{"formula": "MgV2O4", "sg": "I4_1/amd, tetragonal", "case": "Ru substituting for vanadium (Ru_V), site fraction 1/8", "xc": "r2SCAN", "mean density of states in a window of roughly ±0.4 eV centred on E_F [states/eV per atom]": 0.325, "spin polarization around the Fermi energy [%]": 10.82, "largest on-site spin moment [Bohr magnetons]": 1.610}
{"formula": "Cd2ZnSeTe2", "sg": "Cmc2_1, orthorhombic", "case": "(100)-oriented surface, 13.2 Å slab", "xc": "HSE06", "ionisation energy [eV]": 5.94}
{"formula": "FeCo2Ni2", "sg": "R3m, rhombohedral", "xc": "MACE-MPA-0 (machine-learned potential)", "Voigt–Reuss–Hill shear modulus [GPa]": 85.04, "modulus of elasticity (Hill average) [GPa]": 221.1, "second-order elastic constant C11 [GPa]": 324.1, "second-order elastic constant C12 [GPa]": 125.3, "second-order elastic constant C13 [GPa]": 98.88, "second-order elastic constant C33 [GPa]": 360.9}
{"formula": "CaYAuSn", "sg": "F-43m, cubic", "case": "(110)-oriented surface, 5.2 Å slab", "xc": "HSE06", "CBM depth below vacuum [eV]": 2.88}
{"formula": "CaCu2S2", "sg": "P-3m1, trigonal", "case": "(11-20)-oriented surface, 15.4 Å slab", "xc": "LDA", "calculated band gap [eV]": 1.01}
{"formula": "Mg2Zr2Ti", "sg": "I4/mmm", "case": "(110) surface, 4.3 Å film", "xc": "r2SCAN+D3(BJ)-ATM", "electron work function [eV]": 3.59}
{"formula": "Nb2GaC MAX phase", "case": "N substituting for C (NC), site fraction 1/8", "xc": "LDA", "mean density of states in a window of roughly ±0.4 eV centred on E_F [states/eV per atom]": 0.422}
{"formula": "Li4SnSiS6", "sg": "P1, triclinic", "xc": "SevenNet-0 (machine-learned potential)", "E_form [eV atom⁻¹]": -0.98}